## Ba$_{2}$OsInO$_{6}$ in Fm$\bar{3}$m, #225, La atom occupying a Ba lattice site (La$_{\mathrm{Ba}}$), 1 out of 8
MACE-MPA-0 (machine-learned potential) results
remark: not the ground state
substitutional energy: -1.4 eV

## Y$_{8}$AsP$_{3}$Te$_{4}$ in R$\bar{3}$m, #166, Sc atom occupying an Y lattice site (Sc$_{\mathrm{Y}}$) (next to 1 As, 2 P and 3 Te), 1 out of 16
PET-OMat-S (machine-learned potential) results
substitutional energy: 0.5 eV

## LiSr3Ru2O9 in P-3, Ca substituting for Sr (site 1 of 2), 1 in 9
r2SCAN results
remark: doubtful: the cell's symmetry or starting geometry may have kept it from a lower structure
substitutional energy: 0.5 eV

## CdZn$_{5}$SeTe$_{5}$ in P3m1, #156, I atom occupying a Se lattice site (I$_{\mathrm{Se}}$), 1 out of 4
r2SCAN results
substitutional energy: 1.7 eV

## PtN2 in Pa-3, Ir substituting for Pt, 1 in 8
r2SCAN results
substitutional energy: 0.3 eV

## InGa$_{5}$Sb$_{6}$ in P2, #3, Si atom occupying a Sb lattice site (Si$_{\mathrm{Sb}}$) (next to 3 Ga and 1 In), 1 out of 12
r²SCAN+D3(BJ) results
remark: doubtful
substitutional energy: 0.8 eV

## L12 CrPt$_{3}$ in Pm$\bar{3}$m, #221, Al atom occupying a Cr lattice site (Al$_{\mathrm{Cr}}$), 1 out of 8
r2SCAN results
substitutional energy: -1.5 eV

## A15 Mo$_{3}$Si, Rh atom occupying a Si lattice site (Rh$_{\mathrm{Si}}$), 1 out of 8
HSE06 results
substitutional energy: 1.4 eV

## AgCu8 in I4/mmm, Mg substituting for Ag, 1 in 5
PBEsol results
substitutional energy: -0.7 eV

## HfPtS$_{2}$Se$_{2}$ in P3m1, #156, As atom occupying a Se lattice site (As$_{\mathrm{Se}}$) (next to 3 Pt), 1 out of 8
r²SCAN+D3(BJ) results
substitutional energy: 1.0 eV

## PtSSe, Br atom occupying a Se lattice site (Br$_{\mathrm{Se}}$) in a sheet, 1 out of 12
PBEsol+SOC results
remark: doubtful: it includes the strain energy of another functional's geometry
substitutional energy: 0.9 eV

## stannite Cu$_{2}$HgSnSe$_{4}$ in I$\bar{4}$2m, #121, Ru atom occupying a Sn lattice site (Ru$_{\mathrm{Sn}}$), 1 out of 5
PET-OMat-S (machine-learned potential) results
substitutional energy: 1.7 eV

## beta1-Cu$_{3}$Al, Sb atom occupying an Al lattice site (Sb$_{\mathrm{Al}}$), 1 out of 8
r2SCAN results
substitutional energy: 1.6 eV

## In$_{3}$AlAs$_{2}$Sb$_{2}$ in P3m1, #156, Se atom occupying a Sb lattice site (Se$_{\mathrm{Sb}}$) (site 2 of 2), 1 out of 8
PBEsol results
remark: doubtful
substitutional energy: -0.5 eV

## TiTaSn4 in I4/mcm, V substituting for Ta, 1 in 4
mBEEF results
remark: doubtful: it includes the strain energy of another functional's geometry
substitutional energy: -0.2 eV

## TiCoSi in P-62m, Nb substituting for Ti, 1 in 9
optPBE-vdW results
remark: doubtful: it includes the strain energy of another functional's geometry
substitutional energy: 0.5 eV